{"compound": "Cd5MgS2Te4", "space_group": "P3m1, No. 156", "system": "at 3 GPa", "method": "HSE06", "lowest optical phonon at the zone centre (negative if imaginary) [cm⁻¹]": 17.61}